Computed values

We ran r²SCAN + Boltzmann transport with electron-phonon scattering on PtCd (P4/mmm, tetragonal) (remark: this method missed its lab check on Hall coefficients for a constant mean free path; the functionals disagree on the Hall coefficient's sign) and found that its weak-field ordinary Hall coefficient at 295 K with the magnetic field along the a axis is -0.684 ×10⁻¹⁰ m³/C, its normal Hall coefficient at 295 K in a weak magnetic field parallel to c (negative for n-type conduction) is 1.55 ×10⁻¹⁰ m³/C and its orientation-averaged normal Hall coefficient at 295 K (low field, negative for n-type conduction) is 0.061 ×10⁻¹⁰ m³/C. We ran r²SCAN + Boltzmann transport with a constant mean free path on Mg2Ga (P-62c, hexagonal) (r2SCAN structure) (remark: this method missed its lab check; the bands' parts of the mean Hall coefficient nearly cancel, so unequal scattering could change even its sign) and found that its weak-field ordinary Hall coefficient at 295 K with the magnetic field along the a axis is 0.198 ×10⁻¹⁰ m³/C, its normal Hall coefficient at 295 K in a weak magnetic field parallel to c (negative for n-type conduction) is 2.60 ×10⁻¹⁰ m³/C and its orientation-averaged normal Hall coefficient at 295 K (low field, negative for n-type conduction) is 0.998 ×10⁻¹⁰ m³/C. We ran r²SCAN + Boltzmann transport with a constant relaxation time on LaAlGe (I4_1md, tetragonal) (r2SCAN structure) (remark: this method missed its lab check on Hall coefficients for a constant mean free path) and found that its weak-field ordinary Hall coefficient at 295 K with the magnetic field along the a axis is -7.11 ×10⁻¹⁰ m³/C, its normal Hall coefficient at 295 K in a weak magnetic field parallel to c (negative for n-type conduction) is 85.0 ×10⁻¹⁰ m³/C and its orientation-averaged normal Hall coefficient at 295 K (low field, negative for n-type conduction) is 23.6 ×10⁻¹⁰ m³/C. We ran HSE06 + Boltzmann transport with a constant mean free path on YOsB4 (Pbam, orthorhombic) (r2SCAN structure, axes c < a < b) (remark: the same calculation in r2SCAN missed its lab check) and found that its weak-field ordinary Hall coefficient at 295 K with the magnetic field along the a axis is -8.30 ×10⁻¹⁰ m³/C, its 295 K ordinary Hall coeff. (low field, B along b, − for electrons, + for holes) is -10.1 ×10⁻¹⁰ m³/C, its normal Hall coefficient at 295 K in a weak magnetic field parallel to c (negative for n-type conduction) is -10.5 ×10⁻¹⁰ m³/C and its orientation-averaged normal Hall coefficient at 295 K (low field, negative for n-type conduction) is -9.65 ×10⁻¹⁰ m³/C. We ran HSE06 + Boltzmann transport with a constant mean free path on body-centered cubic V (r2SCAN structure) (remark: the same calculation in r2SCAN missed its lab check) and found that its ordinary low-field Hall coefficient RH at 295 K (negative for electrons) is 0.698 ×10⁻¹⁰ m³/C. When LaIr3 (R-3m, rhombohedral) (r2SCAN structure) is calculated with r²SCAN + Boltzmann transport with a constant relaxation time (remark: this method missed its lab check on Hall coefficients for a constant mean free path), the weak-field ordinary Hall coefficient at 295 K with the magnetic field along the a axis is 2.56 ×10⁻¹⁰ m³/C, the normal Hall coefficient at 295 K in a weak magnetic field parallel to c (negative for n-type conduction) is 3.40 ×10⁻¹⁰ m³/C and the orientation-averaged normal Hall coefficient at 295 K (low field, negative for n-type conduction) is 2.84 ×10⁻¹⁰ m³/C. We ran RPBE + Boltzmann transport with electron-phonon scattering on antifluorite Rh2As (remark: the same calculation in r2SCAN missed its lab check on Hall coefficients for a constant mean free path) and found that its ordinary low-field Hall coefficient RH at 295 K (negative for electrons) is 2.87 ×10⁻¹⁰ m³/C and its 295 K carrier Hall mobility (phonon scattering only) is 57 cm2/V·s. When ZrCuSi2 (P4/nmm, tetragonal) (r2SCAN structure) is calculated with HSE06 + Boltzmann transport with a constant relaxation time (remark: the same calculation in r2SCAN missed its lab check on Hall coefficients for a constant mean free path), the weak-field ordinary Hall coefficient at 295 K with the magnetic field along the a axis is 4.39 ×10⁻¹⁰ m³/C, the normal Hall coefficient at 295 K in a weak magnetic field parallel to c (negative for n-type conduction) is 0.726 ×10⁻¹⁰ m³/C and the orientation-averaged normal Hall coefficient at 295 K (low field, negative for n-type conduction) is 3.17 ×10⁻¹⁰ m³/C. We ran r²SCAN with spin–orbit coupling + Boltzmann transport with a constant mean free path on Pd5HgAs (P4/mmm) (r2SCAN structure) (remark: the same calculation in r2SCAN missed its lab check; a component's sign depends on the scattering that is assumed) and found that its weak-field ordinary Hall coefficient at 295 K with the magnetic field along the a axis is 1.83 ×10⁻¹⁰ m³/C, its normal Hall coefficient at 295 K in a weak magnetic field parallel to c (negative for n-type conduction) is 0.996 ×10⁻¹⁰ m³/C and its orientation-averaged normal Hall coefficient at 295 K (low field, negative for n-type conduction) is 1.55 ×10⁻¹⁰ m³/C. When Heusler Ni2ScAl (r2SCAN structure) is calculated with LAK + Boltzmann transport with a constant relaxation time (remark: the same calculation in r2SCAN missed its lab check on Hall coefficients for a constant mean free path), the ordinary low-field Hall coefficient RH at 295 K (negative for electrons) is 1.13 ×10⁻¹⁰ m³/C. When Li2PtH2 (Immm) (r2SCAN structure, axes a < b < c) is calculated with HSE06 + Boltzmann transport with a constant relaxation time (remark: the same calculation in r2SCAN missed its lab check on Hall coefficients for a constant mean free path; the mean Hall coefficient's sign depends on the scattering that is assumed; so anisotropic that a polycrystal's value can lie far from the mean; numerically unsure, as it hardly conducts in one direction), the weak-field ordinary Hall coefficient at 295 K with the magnetic field along the a axis is 0.020 ×10⁻¹⁰ m³/C, the 295 K ordinary Hall coeff. (low field, B along b, − for electrons, + for holes) is 6.13 ×10⁻¹⁰ m³/C, the normal Hall coefficient at 295 K in a weak magnetic field parallel to c (negative for n-type conduction) is -0.825 ×10⁻¹⁰ m³/C and the orientation-averaged normal Hall coefficient at 295 K (low field, negative for n-type conduction) is 1.77 ×10⁻¹⁰ m³/C. When Mg2Au (Pnma, orthorhombic) (r2SCAN structure, axes b < a < c) is calculated with LAK + Boltzmann transport with a constant mean free path (remark: the same calculation in r2SCAN missed its lab check; a component's sign depends on the scattering that is assumed), the weak-field ordinary Hall coefficient at 295 K with the magnetic field along the a axis is 0.155 ×10⁻¹⁰ m³/C, the 295 K ordinary Hall coeff. (low field, B along b, − for electrons, + for holes) is -0.275 ×10⁻¹⁰ m³/C, the normal Hall coefficient at 295 K in a weak magnetic field parallel to c (negative for n-type conduction) is 1.24 ×10⁻¹⁰ m³/C and the orientation-averaged normal Hall coefficient at 295 K (low field, negative for n-type conduction) is 0.374 ×10⁻¹⁰ m³/C. When LiCaGe2 (Pnma) (r2SCAN structure, axes b < a < c) is calculated with r²SCAN + Boltzmann transport with a constant mean free path (remark: this method missed its lab check; so anisotropic that a polycrystal's value can lie far from the mean), the weak-field ordinary Hall coefficient at 295 K with the magnetic field along the a axis is 4.52 ×10⁻¹⁰ m³/C, the 295 K ordinary Hall coeff. (low field, B along b, − for electrons, + for holes) is 10.8 ×10⁻¹⁰ m³/C, the normal Hall coefficient at 295 K in a weak magnetic field parallel to c (negative for n-type conduction) is 6.81 ×10⁻¹⁰ m³/C and the orientation-averaged normal Hall coefficient at 295 K (low field, negative for n-type conduction) is 7.39 ×10⁻¹⁰ m³/C. When A15 V3Ir (Pm-3n) (r2SCAN structure) is calculated with r²SCAN + Boltzmann transport with a constant relaxation time (remark: this method missed its lab check on Hall coefficients for a constant mean free path; the mean Hall coefficient's sign depends on the scattering that is assumed), the ordinary low-field Hall coefficient RH at 295 K (negative for electrons) is -0.048 ×10⁻¹⁰ m³/C. We ran HSE06 + Boltzmann transport with a constant relaxation time on CaRh2Si2 (I4/mmm, tetragonal) (r2SCAN structure) (remark: the same calculation in r2SCAN missed its lab check on Hall coefficients for a constant mean free path; the mean Hall coefficient's sign depends on the scattering that is assumed) and found that its weak-field ordinary Hall coefficient at 295 K with the magnetic field along the a axis is 3.17 ×10⁻¹⁰ m³/C, its normal Hall coefficient at 295 K in a weak magnetic field parallel to c (negative for n-type conduction) is -0.470 ×10⁻¹⁰ m³/C and its orientation-averaged normal Hall coefficient at 295 K (low field, negative for n-type conduction) is 1.95 ×10⁻¹⁰ m³/C. When L12 NbZn3 (Pm-3m) is calculated with r²SCAN + Boltzmann transport with electron-phonon scattering (remark: this method missed its lab check on Hall coefficients for a constant mean free path; may not be converged), the ordinary low-field Hall coefficient RH at 295 K (negative for electrons) is 0.165 ×10⁻¹⁰ m³/C and the 295 K carrier Hall mobility (phonon scattering only) is 1.4 cm2/V·s.